Relaxed structures from a DFT study of N on O's site near the interface of SiO2 on the polar faces of Al0.25Ga0.75N

They can include metastable forms and reference structures, such as a clean host or a free molecule. Learned potentials proposed many of the starting structures, and made any amorphous part.

A periodic cell (Al20Ga59H6N76O72Si33, charge +1), relaxed in r2SCAN:
266
Lattice="11.4786 0 0 -0.4415 11.4701 0 0.8757 -0.6175 24.9292" pbc="T T T"
N 8.5 7.18 0.509
N 2.308 8.844 0.452
N 4.628 11.066 0.603
N 9.405 4.161 0.696
N 3.296 5.721 0.735
N 0.161 6.456 0.716
N 5.427 7.931 0.7
N 6.241 4.897 0.751
N 1.899 0.433 0.863
N 10.379 1.137 0.944
N 7.226 1.908 0.877
N 1.036 3.403 0.86
N 10.763 9.573 0.857
N 7.791 10.329 0.864
N 4.135 2.696 0.951
Ga 10.296 7.721 1.243
Ga 4.099 9.3 1.221
Ga 3.753 0.852 1.327
Ga 11.155 4.708 1.342
Ga 8.03 5.409 1.258
Ga 1.923 7.04 1.27
Ga 7.221 8.518 1.315
Al 1.063 10.079 1.276
Ga 6.798 0.09 1.36
Ga 9.015 2.397 1.409
Ga 2.79 3.978 1.432
Al 5.021 6.176 1.386
Al 9.492 10.861 1.45
Al 0.601 1.663 1.461
Ga 5.91 3.175 1.5
N 10.275 7.733 3.23
N 4.107 9.234 3.237
N 1.103 9.997 3.208
N 6.772 0.098 3.317
N 3.727 0.864 3.305
N 0.628 1.653 3.333
N 11.169 4.701 3.295
N 8.031 5.457 3.255
N 5.005 6.227 3.294
N 1.973 7.025 3.267
N 7.156 8.493 3.27
N 9.444 10.804 3.327
N 8.97 2.415 3.359
N 5.906 3.214 3.42
N 2.81 4.007 3.372
Ga 1.949 0.336 3.885
Ga 10.32 1.136 3.929
Ga 1.032 3.449 3.947
Ga 9.39 4.221 3.925
Al 6.316 4.984 3.928
Al 3.26 5.761 3.917
Ga 0.168 6.492 3.876
Ga 8.51 7.231 3.894
Al 5.422 7.996 3.877
Al 2.382 8.771 3.886
Ga 10.784 9.514 3.869
Ga 7.657 10.281 3.917
Ga 4.573 11.026 3.926
Ga 7.205 1.884 3.972
Ga 4.122 2.666 3.954
N 1.932 0.348 5.847
N 6.316 4.981 5.832
N 3.227 5.773 5.83
N 5.408 8.038 5.803
N 2.4 8.751 5.827
N 10.768 9.528 5.833
N 10.305 1.127 5.872
N 7.181 1.85 5.917
N 4.11 2.663 5.904
N 0.993 3.462 5.885
N 9.437 4.228 5.88
N 0.19 6.464 5.862
N 8.511 7.256 5.856
N 7.609 10.319 5.883
N 4.591 11.015 5.907
Al 1.926 7.001 6.44
Ga 10.295 7.743 6.44
Ga 9.409 10.797 6.441
Al 6.757 0.099 6.487
Ga 3.699 0.855 6.479
Ga 0.604 1.643 6.452
Ga 8.967 2.416 6.456
Ga 5.894 3.198 6.503
Ga 2.778 3.976 6.462
Al 11.178 4.713 6.453
Ga 8.072 5.472 6.516
Ga 5.005 6.256 6.516
Ga 7.17 8.52 6.506
Al 4.132 9.263 6.468
Ga 1.055 10.033 6.46
N 11.175 4.688 8.344
N 6.743 0.118 8.395
N 0.627 1.606 8.401
N 8.954 2.404 8.386
N 2.809 3.94 8.409
N 1.933 6.991 8.364
N 10.261 7.761 8.388
N 4.164 9.237 8.404
N 9.392 10.791 8.393
N 3.665 0.899 8.454
N 5.861 3.235 8.475
N 8.024 5.449 8.475
N 5.054 6.255 8.525
N 7.129 8.498 8.491
N 1.053 10.089 8.463
Ga 0.117 6.481 8.949
Al 1.928 0.397 8.982
Ga 10.292 1.129 8.95
Ga 7.196 1.908 9.043
Al 4.111 2.697 8.954
Ga 1.026 3.419 9.025
Ga 9.409 4.182 9.022
Ga 2.388 8.768 8.985
Ga 10.714 9.529 9
Ga 7.617 10.302 9.035
Ga 4.555 11.046 9.033
Ga 3.268 5.703 9.066
Ga 8.509 7.234 9.093
Al 6.317 4.964 9.152
Al 5.42 8.012 9.172
N 4.077 2.724 10.809
N 1.927 0.408 10.937
N 10.285 1.147 10.86
N 9.431 4.11 10.941
N 0.15 6.517 10.87
N 7.244 1.891 11.018
N 0.994 3.341 10.971
N 8.541 7.228 11.036
N 2.354 8.741 11.031
N 10.721 9.567 10.991
N 7.619 10.327 11.002
N 4.515 11.03 11.039
N 6.318 4.943 11.126
N 3.195 5.745 11.065
N 5.36 8.08 11.158
Al 1.859 6.969 11.277
Ga 1.027 10.076 11.296
Ga 3.729 0.971 11.374
Al 0.528 1.591 11.521
Ga 11.197 4.697 11.521
Ga 9.4 10.866 11.468
Ga 6.714 0.134 11.612
Al 9.008 2.382 11.555
Ga 5.824 3.104 11.594
Ga 2.737 3.903 11.683
Ga 8.17 5.407 11.701
Ga 10.311 7.737 11.743
Ga 7.225 8.501 11.657
Ga 4.975 6.229 11.84
Al 4.019 9.34 11.806
O 11.724 1.048 13.149
O 5.266 2.052 13.078
H 2.808 3.734 13.195
H 10.566 7.903 13.245
O 9.235 2.099 13.257
O 11.459 5.169 13.252
O 8.777 5.268 13.399
O 7.715 8.764 13.435
O 3.467 9.721 13.447
O 6.294 11.021 13.503
O 9.13 11.038 13.592
O 4.986 6.167 13.666
Si 10.317 1.122 13.928
Si 7.747 10.217 14.04
Si 10.17 5.239 14.213
Si 5.32 2.444 14.653
O 6.367 3.679 14.794
Si 3.281 9.295 15.018
Si 4.212 6.316 15.079
O 3.393 7.7 15.061
Si 6.234 -0.316 15.188
O 3.819 2.653 15.194
O 10.28 3.973 15.208
O 3.063 5.158 15.202
O 10.186 6.535 15.214
O 6 1.222 15.498
O 10.639 1.414 15.471
O 7.265 10.534 15.554
O 1.228 3.139 15.722
Si 2.748 3.701 15.838
O 1.912 9.589 15.837
N 4.505 10.224 15.809
O 7.825 5.626 15.94
Si 11.126 2.891 16.026
Si 7.191 4.132 16.122
Si 9.029 6.674 16.323
O 5.149 6.405 16.426
O 8.674 8.265 16.492
O 8.232 3.013 16.639
O 10.97 9.569 16.579
Si 0.999 9.365 17.165
O 4.36 10.1 17.25
O 6.08 4.185 17.307
Si 9.543 9.377 17.315
O 3.061 3.802 17.39
O 8.776 10.783 17.538
O 10.649 2.942 17.584
Si 5.655 5.669 17.804
O 9.532 6.204 17.787
O 1.121 7.908 17.915
Si 9.071 2.908 18.038
O 1.34 10.517 18.268
O 6.794 -0.28 18.587
O 6.977 6.251 18.586
Si 4.766 10.91 18.649
Si 8.374 -0.031 18.771
O 8.702 1.544 18.803
Si 3.138 4.571 18.789
O 4.436 5.55 18.845
O 9.895 8.902 18.823
O 4.452 0.866 18.897
O 8.641 4.128 19.024
O 1.829 5.504 18.978
Si 8.501 5.747 18.957
Si 1.418 7.044 19.282
Si 1.582 -0.439 19.804
O 3.319 3.341 19.8
O 4.355 9.795 19.764
O 2.136 1.06 20.028
Si 3.606 1.765 19.994
O 2.696 7.728 19.994
O 8.463 10.705 20.127
Si 9.841 9.853 20.15
O 11.055 10.924 20.195
O 8.981 6.423 20.333
O 11.624 6.95 20.307
Si 3.232 9.075 20.704
O 1.974 10.089 20.819
Si 10.22 7.149 21.082
O 4.481 1.808 21.346
O 9.952 8.737 21.3
O 5.831 -0.298 22.09
O 3.653 8.666 22.227
Si 5.299 1.137 22.546
O 10.155 6.504 22.603
O 1.564 7.33 23.25
O 6.157 8.632 23.176
O 6.484 1.928 23.332
O 5.339 4.152 23.258
O 11.49 4.28 23.297
O 10.203 1.915 23.398
O 8.791 4.112 23.389
O 2.753 4.713 23.357
O 7.419 6.252 23.406
O 1.554 0.891 23.507
O 4.7 6.596 23.542
Si 2.715 8.394 23.544
Ga 6.042 10.367 23.547
O 8.225 -0.556 23.587
O 8.734 8.333 23.598
O 10.358 10.343 23.634
O 4.134 0.699 23.673
Ga 7.028 3.709 23.719
Ga 1.19 5.589 23.683
Si 8.975 6.749 23.694
O 2.038 9.883 23.681
Si 10.217 3.463 23.804
Si 6.166 7.229 23.847
Ga 11.291 0.592 23.887
Si 4.207 5.071 23.858
Si 2.743 -0.029 24.025
Si 8.883 9.86 24.018
H 8.066 1.259 24.779
H 1.94 2.775 24.763
H 11.577 9.048 24.765
H 5.087 2.113 24.864

A periodic cell (Al20Ga59H6N76O72Si33, net moment 1 μB), relaxed in r2SCAN:
266
Lattice="11.4786 0 0 -0.4415 11.4701 0 0.8757 -0.6175 24.9292" pbc="T T T"
N 8.518 7.18 0.488
N 2.319 8.842 0.472
N 4.651 11.073 0.599
N 9.43 4.162 0.697
N 3.317 5.722 0.743
N 0.185 6.45 0.733
N 5.44 7.943 0.703
N 6.261 4.902 0.76
N 1.913 0.43 0.888
N 10.403 1.136 0.942
N 7.253 1.912 0.879
N 1.061 3.402 0.869
N 10.779 9.573 0.865
N 7.815 10.339 0.857
N 4.159 2.702 0.962
Ga 10.318 7.72 1.25
Ga 4.119 9.312 1.236
Ga 3.777 0.856 1.334
Ga 8.055 5.413 1.262
Ga 1.945 7.038 1.295
Ga 7.246 8.524 1.314
Al 1.078 10.078 1.302
Ga 6.819 0.093 1.366
Ga 9.043 2.399 1.42
Ga 11.18 4.705 1.363
Al 5.043 6.183 1.395
Al 0.623 1.665 1.478
Ga 5.935 3.178 1.513
Ga 2.815 3.98 1.45
Al 9.514 10.863 1.461
N 10.314 7.733 3.232
N 4.143 9.241 3.238
N 1.139 9.996 3.217
N 6.81 0.099 3.317
N 3.763 0.867 3.306
N 0.664 1.656 3.341
N 11.208 4.702 3.305
N 8.071 5.46 3.253
N 5.04 6.232 3.295
N 2.01 7.028 3.277
N 7.196 8.495 3.267
N 9.485 10.805 3.332
N 9.013 2.417 3.364
N 5.943 3.217 3.425
N 2.844 4.011 3.383
Ga 1.986 0.337 3.9
Ga 9.431 4.224 3.94
Al 6.355 4.99 3.933
Al 3.297 5.765 3.933
Ga 0.207 6.494 3.898
Ga 8.553 7.234 3.905
Al 5.46 8.002 3.882
Al 2.421 8.775 3.904
Ga 10.826 9.513 3.888
Ga 7.699 10.284 3.929
Ga 4.61 11.032 3.94
Ga 10.364 1.136 3.95
Ga 7.246 1.886 3.977
Ga 4.157 2.666 3.969
Ga 1.067 3.448 3.969
N 1.983 0.346 5.844
N 6.367 4.989 5.828
N 3.274 5.781 5.837
N 5.459 8.043 5.796
N 2.456 8.757 5.827
N 10.833 9.525 5.84
N 10.367 1.127 5.885
N 7.235 1.854 5.912
N 4.153 2.665 5.91
N 1.038 3.458 5.899
N 9.494 4.232 5.887
N 0.247 6.465 5.873
N 8.573 7.257 5.859
N 7.671 10.323 5.887
N 4.643 11.021 5.907
Al 6.812 0.102 6.491
Ga 3.739 0.851 6.503
Ga 0.672 1.634 6.49
Ga 9.025 2.416 6.46
Ga 5.942 3.202 6.497
Ga 2.821 3.985 6.477
Al 11.236 4.717 6.483
Ga 8.125 5.472 6.523
Ga 5.054 6.264 6.524
Al 1.982 7.018 6.469
Ga 10.361 7.747 6.47
Ga 7.224 8.518 6.503
Al 4.184 9.267 6.485
Ga 1.123 10.037 6.501
Ga 9.483 10.791 6.461
N 6.818 0.125 8.387
N 0.715 1.588 8.432
N 9.024 2.405 8.378
N 2.853 3.954 8.409
N 11.247 4.693 8.373
N 2.001 7.023 8.379
N 10.349 7.763 8.409
N 4.239 9.246 8.4
N 9.499 10.78 8.404
N 3.713 0.895 8.456
N 5.915 3.24 8.453
N 8.084 5.444 8.474
N 5.109 6.263 8.515
N 7.199 8.49 8.469
N 1.149 10.094 8.472
Al 4.154 2.695 8.931
Ga 10.371 1.138 8.951
Ga 7.258 1.925 9.025
Ga 9.476 4.178 9.032
Ga 0.211 6.489 8.998
Ga 7.706 10.293 8.988
Ga 4.614 11.057 9.04
Al 2.004 0.37 9.109
Ga 1.087 3.4 9.067
Al 6.362 4.969 9.139
Ga 3.314 5.722 9.076
Ga 8.588 7.236 9.083
Ga 2.476 8.799 9.086
Ga 10.855 9.524 9.062
Al 5.486 8.022 9.171
N 4.111 2.747 10.754
N 10.351 1.157 10.856
N 9.495 4.096 10.944
N 0.264 6.525 10.925
N 7.744 10.307 10.937
N 7.297 1.927 10.996
N 1.039 3.309 11.017
N 8.624 7.21 11.008
N 10.869 9.554 11.029
N 4.618 11.063 11.004
N 2.017 0.388 11.065
N 6.353 4.943 11.104
N 3.254 5.755 11.054
N 5.466 8.082 11.145
N 2.525 8.771 11.078
Ga 9.526 10.838 11.333
Al 1.972 7.028 11.362
Ga 6.849 0.13 11.489
Ga 3.833 1.01 11.5
Ga 5.838 3.1 11.539
Ga 11.264 4.695 11.527
Al 0.581 1.535 11.622
Al 9.063 2.366 11.584
Ga 8.207 5.399 11.64
Ga 7.325 8.494 11.627
Ga 2.8 3.911 11.656
Ga 5.023 6.242 11.825
Ga 10.387 7.746 11.758
Ga 1.15 10.048 11.761
Al 4.196 9.397 11.852
O 5.026 1.942 12.954
O 11.603 0.865 13.19
H 2.875 3.788 13.172
O 9.195 1.948 13.265
O 11.388 5.079 13.287
H 10.485 7.821 13.274
O 6.443 11.125 13.312
O 8.672 5.166 13.364
O 7.719 8.735 13.4
O 1.353 9.542 13.5
O 4.913 6.108 13.657
N 4.025 9.931 13.77
Si 10.221 0.972 14.039
Si 7.596 10.133 14.135
O 9.011 10.945 14.09
Si 10.061 5.171 14.178
O 2.939 7.597 14.483
Si 2.583 9.197 14.48
Si 5.059 2.221 14.568
Si 5.26 10.807 14.552
O 6.238 3.346 14.721
Si 3.951 6.388 14.926
O 3.618 2.641 15.146
O 5.388 0.771 15.222
O 10.084 3.928 15.2
O 2.913 5.163 15.219
O 10.057 6.479 15.158
O 6.513 10.09 15.373
O 10.587 1.413 15.546
O 1.064 3.207 15.742
Si 2.603 3.706 15.835
O 7.612 5.636 15.775
Si 10.977 2.914 16.046
Si 6.967 4.127 15.963
O 2.102 9.526 16.012
Si 8.852 6.657 16.197
O 4.807 6.672 16.326
O 8.639 8.284 16.354
O 7.986 3.073 16.63
O 10.991 9.612 16.567
O 5.754 4.347 17.015
Si 1.006 9.362 17.196
Si 9.502 9.391 17.191
O 4.366 10.368 17.233
O 2.909 3.742 17.399
O 8.604 10.745 17.355
O 10.446 3.03 17.59
Si 5.408 5.817 17.607
O 9.293 6.172 17.679
O 1.047 7.895 17.934
Si 8.859 2.957 17.996
O 1.357 10.502 18.321
O 6.759 6.306 18.419
O 6.701 -0.36 18.638
Si 8.277 -0.052 18.642
O 8.539 1.535 18.679
O 4.263 5.609 18.723
O 9.813 8.932 18.716
Si 3.022 4.563 18.764
Si 4.673 10.912 18.768
Si 8.256 5.772 18.86
O 8.373 4.15 18.998
O 1.702 5.474 19.002
O 4.412 0.877 19.078
Si 1.293 7.016 19.293
Si 1.539 -0.433 19.842
O 3.278 3.377 19.823
O 4.249 9.743 19.819
O 8.43 10.746 19.999
O 2.056 1.083 20.082
Si 3.523 1.805 20.096
O 2.525 7.708 20.08
Si 9.769 9.854 20.06
O 8.768 6.466 20.223
O 11.443 6.914 20.234
O 11.002 10.897 20.168
Si 3.122 9.046 20.759
O 1.908 10.113 20.892
Si 10.035 7.134 20.989
O 9.802 8.73 21.207
O 4.358 1.87 21.476
O 5.835 -0.255 22.07
O 3.612 8.649 22.26
O 10.026 6.476 22.498
Si 5.276 1.154 22.578
O 6.144 8.646 23.172
O 5.357 4.182 23.252
O 11.471 4.327 23.285
O 1.538 7.33 23.288
O 6.466 1.941 23.357
O 10.246 1.927 23.388
O 8.792 4.099 23.398
O 2.766 4.707 23.366
O 7.396 6.259 23.413
O 1.583 0.888 23.515
Ga 6.046 10.387 23.529
O 8.236 -0.554 23.571
O 4.687 6.612 23.56
O 8.739 8.339 23.597
Si 2.699 8.382 23.592
O 10.37 10.35 23.611
O 4.165 0.643 23.727
Ga 7.031 3.718 23.738
Ga 1.208 5.582 23.708
Si 8.953 6.751 23.678
O 2.02 9.87 23.721
Si 10.229 3.472 23.808
Ga 11.316 0.593 23.891
Si 4.218 5.078 23.871
Si 6.154 7.247 23.856
Si 8.897 9.868 24.012
Si 2.75 -0.046 24.058
H 8.093 1.265 24.783
H 1.968 2.774 24.773
H 11.6 9.048 24.774
H 5.119 2.123 24.876

A periodic cell (Al20Ga59H6N76O72Si33, charge -1), relaxed in r2SCAN:
266
Lattice="11.4786 0 0 -0.4415 11.4701 0 0.8757 -0.6175 24.9292" pbc="T T T"
N 2.332 8.916 0.419
N 8.521 7.254 0.522
N 4.66 11.143 0.608
N 9.43 4.231 0.7
N 6.263 4.963 0.739
N 3.316 5.793 0.742
N 0.182 6.525 0.72
N 5.452 8 0.708
N 1.934 0.493 0.831
N 10.801 9.649 0.849
N 10.409 1.2 0.94
N 7.256 1.98 0.871
N 4.165 2.765 0.937
N 1.066 3.473 0.857
N 7.826 10.399 0.858
Ga 4.12 9.372 1.223
Ga 3.783 0.924 1.339
Ga 8.051 5.476 1.27
Ga 1.947 7.12 1.274
Ga 10.328 7.796 1.259
Ga 7.248 8.59 1.335
Al 1.104 10.142 1.281
Ga 6.831 0.161 1.371
Ga 9.049 2.467 1.42
Ga 2.82 4.049 1.445
Ga 11.184 4.778 1.356
Al 5.048 6.243 1.394
Al 0.637 1.728 1.453
Ga 5.936 3.249 1.504
Al 9.527 10.927 1.462
N 10.316 7.815 3.237
N 4.145 9.317 3.233
N 1.146 10.078 3.203
N 6.814 0.179 3.317
N 3.765 0.949 3.304
N 0.674 1.735 3.322
N 11.21 4.785 3.299
N 8.068 5.54 3.26
N 5.041 6.309 3.295
N 2.01 7.112 3.266
N 7.195 8.575 3.281
N 9.488 10.881 3.333
N 9.013 2.499 3.362
N 5.942 3.298 3.418
N 2.847 4.092 3.376
Ga 1.989 0.418 3.904
Ga 10.369 1.219 3.941
Ga 9.435 4.309 3.947
Al 6.352 5.071 3.946
Al 3.296 5.849 3.937
Ga 0.211 6.575 3.905
Ga 8.555 7.314 3.92
Al 5.458 8.079 3.896
Al 2.424 8.856 3.907
Ga 10.833 9.592 3.895
Ga 7.699 10.364 3.942
Ga 4.612 11.109 3.943
Ga 7.245 1.968 3.982
Ga 4.156 2.753 3.978
Ga 1.07 3.532 3.969
N 1.982 0.44 5.847
N 6.359 5.083 5.84
N 3.268 5.876 5.84
N 5.452 8.13 5.809
N 2.453 8.85 5.832
N 10.833 9.611 5.846
N 10.364 1.222 5.872
N 7.228 1.945 5.913
N 4.147 2.765 5.915
N 1.036 3.561 5.899
N 9.494 4.331 5.893
N 0.246 6.559 5.876
N 8.57 7.349 5.871
N 7.662 10.411 5.893
N 4.64 11.111 5.906
Al 6.804 0.194 6.509
Ga 3.746 0.949 6.51
Ga 0.666 1.738 6.483
Ga 9.02 2.513 6.461
Ga 5.937 3.298 6.517
Ga 2.816 4.09 6.508
Al 11.235 4.82 6.508
Ga 8.116 5.566 6.546
Al 1.978 7.11 6.492
Ga 10.359 7.829 6.495
Ga 7.216 8.604 6.53
Al 4.182 9.359 6.504
Ga 1.121 10.129 6.513
Ga 9.476 10.886 6.452
Ga 5.04 6.355 6.563
N 6.802 0.224 8.4
N 0.701 1.709 8.416
N 9.014 2.515 8.371
N 2.844 4.077 8.44
N 11.245 4.817 8.398
N 1.991 7.131 8.392
N 10.342 7.848 8.435
N 4.234 9.345 8.413
N 9.484 10.887 8.383
N 3.723 1.009 8.457
N 5.908 3.346 8.465
N 8.069 5.545 8.492
N 7.186 8.582 8.492
N 1.136 10.206 8.49
N 5.087 6.365 8.552
Ga 10.356 1.243 8.938
Ga 7.253 2.027 9.045
Al 4.149 2.815 8.957
Ga 10.812 9.624 9.036
Ga 7.697 10.392 9.004
Al 2.006 0.514 9.061
Ga 1.075 3.515 9.091
Ga 9.47 4.285 9.052
Ga 0.232 6.609 9.095
Ga 8.575 7.329 9.129
Ga 2.479 8.883 9.111
Ga 4.605 11.147 9.094
Al 6.346 5.074 9.176
Ga 3.282 5.857 9.181
Al 5.467 8.121 9.226
N 10.331 1.27 10.825
N 4.108 2.873 10.777
N 7.753 10.399 10.924
N 2.016 0.552 11.016
N 7.299 2.04 10.997
N 1.021 3.41 11.038
N 9.488 4.207 10.956
N 0.284 6.652 11.017
N 10.832 9.656 11.016
N 6.338 5.048 11.139
N 3.214 5.911 11.142
N 8.605 7.302 11.059
N 2.509 8.946 11.082
N 4.601 11.155 11.055
N 5.424 8.183 11.196
Ga 1.135 10.204 11.383
Ga 9.508 10.965 11.39
Ga 6.858 0.234 11.542
Ga 3.863 1.135 11.524
Al 0.543 1.628 11.61
Al 9.061 2.473 11.597
Ga 5.841 3.199 11.567
Ga 11.257 4.815 11.556
Ga 2.784 4.045 11.687
Ga 8.192 5.484 11.693
Ga 7.293 8.608 11.666
Al 1.957 7.215 11.774
Ga 10.374 7.833 11.808
Ga 5 6.339 11.912
Al 4.175 9.514 12.01
O 5.038 1.997 12.955
O 11.547 0.694 13.074
H 2.836 3.846 13.192
O 6.935 -0.099 13.287
O 9.297 2.021 13.26
O 11.322 5.049 13.342
H 10.428 7.991 13.327
O 8.614 5.095 13.409
O 2.021 7.791 13.422
O 7.578 8.867 13.427
O 4.98 6.152 13.757
Si 10.212 0.923 14.017
N 3.888 9.778 13.979
Si 7.388 10.312 14.099
O 8.928 10.977 14.131
Si 10 5.088 14.238
Si 5.018 2.091 14.588
Si 2.735 8.62 14.618
O 6.191 3.174 14.939
O 3.529 2.543 15.017
O 3.025 5.108 15.227
Si 4.254 6.191 15.205
O 9.956 6.379 15.238
O 5.234 0.677 15.276
O 10.084 3.855 15.282
Si 4.837 10.525 15.322
O 6.427 10.104 15.406
O 10.737 1.35 15.476
O 3.59 7.611 15.538
O 1.652 9.235 15.687
O 1.091 3.251 15.78
Si 2.653 3.649 15.797
O 7.675 5.223 15.988
Si 11.035 2.834 16.057
Si 7.046 3.724 16.204
Si 8.801 6.364 16.351
O 5.186 6.014 16.544
O 8.361 7.927 16.537
O 10.714 9.27 16.5
O 8.149 2.65 16.685
O 4.272 10.251 16.87
Si 0.771 9.104 17.033
Si 9.279 9.08 17.22
O 3.116 3.611 17.323
O 8.452 10.466 17.386
O 6.035 3.8 17.475
O 10.576 2.782 17.626
O 9.391 5.91 17.798
Si 5.603 5.294 17.935
O 0.944 7.7 17.878
Si 9.01 2.62 18.07
O 1.141 10.31 18.092
Si 4.551 10.773 18.395
O 6.578 -0.428 18.576
Si 8.167 -0.301 18.675
O 4.25 0.729 18.725
Si 3.015 4.325 18.748
O 6.898 5.905 18.736
O 9.689 8.65 18.733
O 8.68 1.224 18.791
O 1.714 5.286 18.836
O 4.362 5.211 18.965
Si 8.442 5.434 19.021
O 8.578 3.815 19.092
Si 1.33 6.821 19.197
O 4.076 9.661 19.517
O 2.97 3.067 19.739
Si 0.958 10.748 19.656
Si 3.449 1.533 19.903
O 2.666 7.434 19.878
O 2.048 0.707 20.038
Si 9.67 9.626 20.028
O 8.258 10.408 20.023
O 10.857 10.73 20.014
O 11.591 6.741 20.297
O 8.982 6.125 20.375
Si 3.08 8.857 20.526
O 1.683 9.677 20.628
Si 10.184 6.969 21.055
O 4.431 1.685 21.187
O 9.868 8.553 21.205
O 5.79 -0.313 22.096
O 3.585 8.573 22.06
Si 5.284 1.161 22.446
O 10.151 6.479 22.637
O 6.495 1.984 23.163
O 6.138 8.698 23.197
O 5.332 4.188 23.283
O 11.518 4.319 23.303
O 1.523 7.418 23.275
O 10.225 1.965 23.41
O 8.797 4.133 23.388
O 2.761 4.808 23.359
O 7.437 6.319 23.417
O 1.571 0.947 23.5
O 4.728 6.649 23.542
Si 2.732 8.446 23.461
O 8.247 -0.498 23.577
O 4.145 0.846 23.638
O 8.762 8.396 23.585
O 2.174 9.981 23.564
Ga 6.06 10.439 23.562
O 10.38 10.398 23.6
Ga 7.032 3.73 23.69
Ga 1.187 5.662 23.692
Si 8.99 6.814 23.714
Si 10.234 3.515 23.811
Ga 11.316 0.642 23.887
Si 4.219 5.136 23.873
Si 6.184 7.293 23.861
Si 2.79 0.054 23.996
Si 8.909 9.922 24.012
H 8.116 1.324 24.774
H 5.081 2.173 24.847
H 1.97 2.857 24.761
H 11.611 9.109 24.756
